With LAK + Boltzmann transport, we obtain for Al-terminated CsCl-type NiAl(100) with one surface Al vacancy per cell (in-plane cell area 131 Å²) (remark: the same calculation in r2SCAN missed its lab check on pure metals) a diffuseness 1 - p of electron scattering (share of drift momentum lost, 0 if specular) of 0.281, an added resistivity times thickness per surface of a thick film of 3.17 μΩ cm nm, a diffuse-scattering cross-section per defect of 34.0 Å² and a rise in resistivity times thickness over the clean surface's, scaled to one defect per nm² of 3.84 μΩ cm nm.

Calculations on P21/m AuAl(010) with one adsorbed N atom per cell (160 Å² surface cell, cell with β = 92°) with PBEsol + Boltzmann transport (remark: the same calculation in r2SCAN missed its lab check on pure metals; includes a change of the whole surface's reconstruction; a wider cell would probably scatter more) yield a diffuseness 1 - p of electron scattering (share of drift momentum lost, 0 if specular) of 0.488, an added resistivity times thickness per surface of a thick film (averaged over current directions) of 9.80 μΩ cm nm, an added resistivity times thickness per surface of a thick film (current along [100]) of 11.06 μΩ cm nm, an added resistivity times thickness per surface of a thick film (current perpendicular to [100]) of 8.49 μΩ cm nm, a diffuse-scattering cross-section per defect of 42.6 Å² and a rise in resistivity times thickness over the clean surface's, scaled to one defect per nm² of 8.54 μΩ cm nm.

With LAK + Boltzmann transport, we obtain for hexagonal close-packed ruthenium (0001) with 7.9 × 10¹⁸ carbon atoms per m², deposited randomly and annealed (average of 2 samples, 101 Å² surface supercell) (remark: the same calculation in r2SCAN missed its lab check) a diffuseness 1 - p of electron scattering (share of drift momentum lost, 0 if specular) of 0.802 and an added resistivity times thickness per surface of a thick film of 5.75 μΩ cm nm.

Calculations on Si-terminated fluorite NiSi2(111) with 8.0 O atoms per nm², deposited at random and annealed (mean of 2 samples, cut with its top layer 0.78 Å above the next (Ni) layer, 151 Å² surface cell) with LAK + Boltzmann transport (remark: the same calculation in r2SCAN missed its lab check on pure metals) yield a diffuseness 1 - p of electron scattering (share of drift momentum lost, 0 if specular) of 0.755 and an added resistivity times thickness per surface of a thick film of 23.65 μΩ cm nm.

With LAK + Boltzmann transport, we obtain for B32 LiAl(110) with a flat, clean surface (primitive surface cell) (remark: the same calculation in r2SCAN missed its lab check on pure metals) a diffuseness 1 - p of electron scattering (share of drift momentum lost, 0 if specular) of 0.614, an added resistivity times thickness per surface of a thick film (averaged over current directions) of 62.03 μΩ cm nm, an added resistivity times thickness per surface of a thick film (current along [1-10]) of 40.45 μΩ cm nm, an added resistivity times thickness per surface of a thick film (current along [001]) of 84.28 μΩ cm nm, a diffuseness 1 - p of electron scattering (share of drift momentum lost, 0 if specular) (before relaxation) of 0.598 and an added resistivity times thickness per surface of a thick film (if it were fully diffuse) of 101.08 μΩ cm nm.

Calculations on fcc Cu(110) surface with one Si adatom per surface cell (in-plane cell area 108 Å²) with LAK + Boltzmann transport (remark: the same calculation in r2SCAN missed its lab check) yield a diffuseness 1 - p of electron scattering (share of drift momentum lost, 0 if specular) of 0.454, an added resistivity times thickness per surface of a thick film (averaged over current directions) of 5.98 μΩ cm nm, an added resistivity times thickness per surface of a thick film (current along [1-10]) of 5.25 μΩ cm nm, an added resistivity times thickness per surface of a thick film (current along [001]) of 6.73 μΩ cm nm, a diffuse-scattering cross-section per defect of 37.3 Å² and a rise in resistivity times thickness over the clean surface's, scaled to one defect per nm² of 4.91 μΩ cm nm.

With r²SCAN + Boltzmann transport, we obtain for CsCl-structured RuAl(110) with 1 C adatom/cell (in-plane cell area 101 Å²) (remark: this method missed its lab check on pure metals) a diffuseness 1 - p of electron scattering (share of drift momentum lost, 0 if specular) of 0.555, an added resistivity times thickness per surface of a thick film (averaged over current directions) of 6.06 μΩ cm nm, an added resistivity times thickness per surface of a thick film (current along [001]) of 2.00 μΩ cm nm, an added resistivity times thickness per surface of a thick film (current along [1-10]) of 10.11 μΩ cm nm, a diffuse-scattering cross-section per defect of 14.5 Å² and a rise in resistivity times thickness over the clean surface's, scaled to one defect per nm² of 1.58 μΩ cm nm.

With PBEsol + spin-orbit coupling + Boltzmann transport, we obtain for thin melt-quenched WO3 liner on bcc W(100) (layer coverage 45 nm⁻², mean over 2 configurations, surface supercell area 161 Å²) (remark: the same calculation in r2SCAN missed its lab check; a learned potential made the layer; the bare face reconstructs in this cell; a lower electronic state was found but not used) a diffuseness 1 - p of electron scattering (share of drift momentum lost, 0 if specular) of 0.740 and an added resistivity times thickness per surface of a thick film of 14.94 μΩ cm nm.